We ran HSEsol on Cs2AgBiBr6 (space group Fm-3m) and found that its magnetic moment is 0.00 μ_B/atom.

When NaAgAl2(CO3)2(OH)4 (space group C2/m) is calculated with DD-r2SCANH with spin-orbit coupling, the energy by which the lowest direct gap exceeds the band gap with the DD-r2SCANH functional is 0.17 eV.

We ran r2SCAN+U on CaMnAlO4 (space group Pc) and found that its largest atomic magnetic moment is 3.36 μB, its J_s is 0.00 T and its FM stabilisation energy against the most favourable competing order is -24.5 meV per magnetic atom.

When CsPa3O8 (space group R-3m) is calculated with r2SCAN+rVV10, the calculated lowest direct bandgap is 2.81 eV.

When Ge on As's site in BiAs3O6 (space group P-1) is calculated with r2SCAN+rVV10, against HSE06's band edges (remark: relaxed again to an a axis 8% shorter than its try's), the energy separation between the deepest defect level and the nearest band edge is 1.88 eV, the donor ionization energy is 1.91 eV and the acceptor charge transition level referenced to the VBM is 1.88 eV.

When Ba3ZnNb32O56 (space group Pm) is calculated with DFT (r2SCAN), the theoretical density is 6.27 g/cm3 and the cohesive energy of the solid is 6.76 eV atom⁻¹.

When the (11-21) surface of YNi2Zn3 (space group P6/mmm) (no spin) is calculated with DFT-PBEsol, the surface formation energy is 1.57 J/m^2.

We ran DFT (r2SCAN) on BaSnAs2 (space group C2/c) and found that its calculated lowest direct bandgap is 1.00 eV.

We ran DFT (r2SCAN) on the HfTi3C3N (01-18) surface (space group R3m) (remark: on the second side of (01−18), N next to Hf, H to C and Hf) and found that its kinetic barrier to dissociation of surface-bound NH3 with the r2SCAN meta-GGA is 0.81 eV and its E_TS(NH3 dissociation, r²SCAN) is -0.23 eV.

When Pr3SmPd2Sn2O14 (space group Pmm2) is calculated with DFT (r2SCAN), the average volume per atom is 13.2 A^3/atom.

We ran r2SCAN+rVV10 on TlGaF6 (space group R-3) and found that its enthalpy of formation is -2.48 eV atom⁻¹.

We ran hybrid DFT (HSE06) on Na4Ga3Ge3O12(BH4) sodalite and found that its calculated electronic band gap is 5.57 eV.

When Cs3BiS3 (space group P213) is calculated with hybrid DFT (HSE06), the calculated electronic band gap is 3.29 eV.

When CaMgSi2N4 (space group Pc) is calculated with hybrid DFT (HSE06), the calculated electronic band gap is 4.77 eV.

We ran r2SCAN+rVV10 on PbGe3O8 (space group P-3m1) and found that its shear elastic modulus is 99 GPa and its Young's modulus E is 251 GPa.

We ran DFT (r2SCAN) on Sr3Ir8Ge7Si (space group Amm2) and found that its enthalpy of formation is -0.60 eV atom⁻¹.